Pm-3m LaB6(111) on Pbcn W2C(101) was studied in r2SCAN+rVV10, where its interfacial work of separation equals 2.68 J/m², its shortest interatomic distance across the interface equals 1.69 Å and its Φ(film) − Φ(substrate) equals -0.534 eV.

Within HSE06 + SOC, the GaSb/AlAsSb (68.75% Sb) heterojunction (substrate: GaSb(001)) is found to have a CBM of the second layer relative to the first layer of 0.248 eV, a VBM of the first layer relative to the second layer of 0.531 eV, a theoretical energy gap of the first layer of 0.589 eV and a theoretical energy gap of the second layer of 1.37 eV.

HfW₂(110)/ZrCoBi(110) was studied in r2SCAN+rVV10 (remark: this method failed a lab check: work of separation), where its interfacial work of separation equals 3.61 J/m².

Within r²SCAN, Ga₄Ti₈N(001) surface in P4/mmm is found to have an E_surf of 1.84 J/m².

Within r2SCAN+rVV10, hexagonal CdS(112̄0)/ScTaO₄(010) is found to have an interfacial work of separation of 0.882 J/m², a shortest interatomic distance across the interface of 2.29 Å and an interface dipole Δ of 0.335 eV.

In0.625Ga0.375As/In0.75Ga0.25P on InP(001) was studied in HSE06 + SOC, where its CBM of the second layer relative to the first layer equals 0.419 eV, its VBM of the first layer relative to the second layer equals 0.383 eV, its theoretical energy gap of the first layer equals 0.536 eV and its theoretical energy gap of the second layer equals 1.34 eV.

Within r2SCAN+rVV10, PdS(101)/CdTe(110) is found to have an interfacial work of separation of 1.05 J/m², a shortest interatomic distance across the interface of 2.53 Å and an interface dipole Δ of 0.354 eV.

a film of ZrH₂(101) on hexagonal BN(0001) was studied in r2SCAN+rVV10 with HSE06 band edges (remark: this method failed a lab check: a barrier's change between two metals on one substrate), where its barrier height ΦBn equals 2.21 eV and its barrier height ΦBp equals 3.31 eV.

LiCl(100)/cubic C(100) was studied in r2SCAN+rVV10, where its interfacial work of separation equals 0.487 J/m², its shortest interatomic distance across the interface equals 2.66 Å and its interface dipole Δ equals -0.0117 eV.

Zr₃MgN(0001) surface in P3m1 was studied in r²SCAN, where its E_surf equals 1.09 J/m².

Within HSE06 + SOC, the In₀.₁₈₇₅Ga₀.₈₁₂₅As₀.₂₅Sb₀.₇₅/In₀.₅Al₀.₁₂₅Ga₀.₃₇₅As₀.₆₈₇₅Sb₀.₃₁₂₅ heterojunction (substrate: GaSb(001)) is found to have a VBM of the first layer relative to the second layer of 0.238 eV and a theoretical energy gap of the first layer of 0.313 eV.

Within a learned potential, on a structure that it relaxed and DFT didn't, IrRu₂Nb₂ in I4/mmm (partner: Cu(001)) is found to have a ML force field W_adh for the interface with Cu(001) (MLFF-optimised structure, not re-optimised by DFT) of 3.96 J/m², a Wad/W_coh with Cu(001) (MLIP energies and geometry, not DFT-relaxed) of 1.04 and a specific interfacial energy with the (001) face of copper from an ML force field (geometry optimised by the force field rather than DFT) of 0.84 J/m².